Crystal & System & Method & Remark & Result \\
\hline
the reaction Ir(CH2CHCH2)3* → Ir(CH2CHCH2)2* + CH2CHCH2* on Ir(211) precovered with 7.7 CO per nm² & 1.82 nm² cell & harmonic transition-state theory on r2SCAN+rVV10//rev-vdW-DF2 & the same calculation in rev-vdW-DF2 missed its lab check on clean surfaces' barriers; may be too fast, as any rise to the separated fragments isn't counted & log10 of the rate constant of the forward reaction in s⁻¹ at 200 °C 9.4; log10 of the rate constant of the forward reaction in s⁻¹ at 300 °C 10.0; log10 of the rate constant of the forward reaction in s⁻¹ at 400 °C 10.3 \\
elementary step AlI$_{3}$(ads) + CuCl(ads) → AlClI$_{3}$(ads) + Cu(ads) on η2-CuAl(001) (Al/Cu termination, axes b < c < a) & - & harmonic transition-state theory on rev-vdW-DF2 & this method missed its lab check on barriers; the barrier may be too low, as DFT didn't follow the whole path & lg(k$_{f}$/s⁻¹) at 200 °C, site-normalised, unit coverages 9.2; lg(k$_{f}$/s⁻¹) at 300 °C, site-normalised, unit coverages 9.8; lg(k$_{f}$/s⁻¹) at 400 °C, site-normalised, unit coverages 10.2; 300 °C reverse rate constant per site at unit coverages, log10(k/s⁻¹) 11.9 \\
the reaction Al(hfac)(CH3)* → Al(CH3)* + hfac* on Rh(100) & hfac: hexafluoroacetylacetonate & harmonic transition-state theory on r2SCAN+rVV10//rev-vdW-DF2 & the same calculation in rev-vdW-DF2 missed its lab check on barriers & log10 of the rate constant of the forward reaction in s⁻¹ at 200 °C 0.9; log10 of the rate constant of the forward reaction in s⁻¹ at 300 °C 3.1; log10 of the rate constant of the forward reaction in s⁻¹ at 400 °C 4.7; 300 °C reverse rate constant per site at unit coverages, log10(k/s⁻¹) 7.6 \\
the reaction AlH(Me-amd)* → AlH* + Me-amd* on Al/Cu-terminated θ-CuAl2(101) & Me-amd: N,N'-dimethylacetamidinate & harmonic transition-state theory on RPBE//rev-vdW-DF2 & - & log10 of the rate constant of the forward reaction in s⁻¹ at 200 °C 1.6; log10 of the rate constant of the forward reaction in s⁻¹ at 300 °C 3.3; log10 of the rate constant of the forward reaction in s⁻¹ at 400 °C 4.5; 300 °C reverse rate constant per site at unit coverages, log10(k/s⁻¹) 5.4 \\
the reaction Al(CH3)3* → Al(CH3)2* + CH3* on Al/Ru-terminated RuAl(110) & - & harmonic transition-state theory on RPBE//rev-vdW-DF2 & further bonds break past the saddle & log10 of the rate constant of the forward reaction in s⁻¹ at 200 °C 11.2; log10 of the rate constant of the forward reaction in s⁻¹ at 300 °C 11.4; log10 of the rate constant of the forward reaction in s⁻¹ at 400 °C 11.5; 300 °C reverse rate constant per site at unit coverages, log10(k/s⁻¹) 8.3; log10 of the reactive sticking probability at 300 °C -1.1 \\
NH$_{2}$* → NH* + H* on the Si-terminated Mo$_{5}$Si$_{3}$(110) surface & - & harmonic transition-state theory on r2SCAN+rVV10//rev-vdW-DF2 & the same calculation in rev-vdW-DF2 missed its lab check on barriers & log10 of the rate constant of the forward reaction in s⁻¹ at 200 °C 0.0; log10 of the rate constant of the forward reaction in s⁻¹ at 300 °C 2.3; log10 of the rate constant of the forward reaction in s⁻¹ at 400 °C 3.9; 300 °C reverse rate constant per site at unit coverages, log10(k/s⁻¹) -0.7 \\
Al(C$_{2}$H$_{5}$)Cl$_{2}$* → Al(C$_{2}$H$_{5}$)Cl* + Cl* on the Al-terminated Ni$_{2}$Al$_{3}$(10$\bar{1}$1) surface & - & harmonic transition-state theory on optB88-vdW//rev-vdW-DF2 & the same calculation in rev-vdW-DF2 missed its lab check on barriers & log10 of the rate constant of the forward reaction in s⁻¹ at 200 °C 9.2; log10 of the rate constant of the forward reaction in s⁻¹ at 300 °C 9.9; log10 of the rate constant of the forward reaction in s⁻¹ at 400 °C 10.4; 300 °C reverse rate constant per site at unit coverages, log10(k/s⁻¹) 11.4; log10 of the reactive sticking probability at 300 °C 0.0 \\
*CH$_{3}$CCHCCH$_{3}$ → *CH$_{3}$CCHCCH$_{2}$ + *H on the Co/Si-terminated CoSi$_{2}$(110) facet & - & harmonic transition-state theory on rev-vdW-DF2 & this method missed its lab check on barriers & log10 of the rate constant of the forward reaction in s⁻¹ at 200 °C 2.9; log10 of the rate constant of the forward reaction in s⁻¹ at 300 °C 4.6; log10 of the rate constant of the forward reaction in s⁻¹ at 400 °C 5.8; 300 °C reverse rate constant per site at unit coverages, log10(k/s⁻¹) 7.1 \\
SiI* → I* + Si* step on HfSi(210) terminated by Si (axes b < c < a) & - & harmonic transition-state theory on r2SCAN+rVV10//rev-vdW-DF2 & the same calculation in rev-vdW-DF2 missed its lab check on barriers & log10 of the rate constant of the forward reaction in s⁻¹ at 200 °C 11.5; log10 of the rate constant of the forward reaction in s⁻¹ at 300 °C 11.7; log10 of the rate constant of the forward reaction in s⁻¹ at 400 °C 11.8; 300 °C reverse rate constant per site at unit coverages, log10(k/s⁻¹) 7.5 \\
the reaction Ru(Me-amd)2(CO)2* → Ru(Me-amd)(CO)2* + Me-amd* on Ru(10-15) precovered with 5.9 O per nm² & 1.69 nm² cell, Me-amd: N,N'-dimethylacetamidinate & harmonic transition-state theory on RPBE//rev-vdW-DF2 & the layer rearranges into a higher form than its reference, and a lower one may exist; the search may have missed a lower arrangement of the layer; may be too fast, as any rise to the separated fragments isn't counted; the reactant is unbound in this method, so this means little & log10 of the rate constant of the forward reaction in s⁻¹ at 200 °C 12.4; log10 of the rate constant of the forward reaction in s⁻¹ at 300 °C 12.5; log10 of the rate constant of the forward reaction in s⁻¹ at 400 °C 12.5 \\
reaction Hf(cyclo[CCHCHCHCH])Cp(NH)Cl* → HfCp(NH)Cl* + cyclo[CCHCHCHCH]* on Hf/N-terminated HfN(100) & - & harmonic transition-state theory on rev-vdW-DF2 & this method missed its lab check on barriers; DFT didn't follow the whole path & log10 of the rate constant of the forward reaction in s⁻¹ at 200 °C 2.5; log10 of the rate constant of the forward reaction in s⁻¹ at 300 °C 4.1; log10 of the rate constant of the forward reaction in s⁻¹ at 400 °C 5.3; 300 °C reverse rate constant per site at unit coverages, log10(k/s⁻¹) 6.4 \\
surface reaction SiFN(CH$_{3}$)$_{2}$(a) → N(CH$_{3}$)$_{2}$(a) + SiF(a) on NiSi(010) terminated by both Ni and Si atoms (cell with b < a < c) & - & harmonic transition-state theory on rev-vdW-DF2 & this method missed its lab check on barriers & log10 of the rate constant of the forward reaction in s⁻¹ at 200 °C 10.5; log10 of the rate constant of the forward reaction in s⁻¹ at 300 °C 11.0; log10 of the rate constant of the forward reaction in s⁻¹ at 400 °C 11.4; 300 °C reverse rate constant per site at unit coverages, log10(k/s⁻¹) 11.7 \\